aqueous conversion of [Pt(SO4)(OH)2(H2O)3] (octahedral, singlet, ligand bound by 1 sulfuryl O) to [Pt(HSO4)(OH)3(H2O)2] (octahedral, singlet, ligand bound by 1 sulfuryl O, protonated at sulfuryl O), balanced by liquid water; ligand, in any protonation state: sulfate by LC-ωPBE-D3(BJ)/SMD//B3LYP-D4 with no outer waters (remark: not checked against measurements) -> ΔG°(25 °C) 3.3 kJ mol⁻¹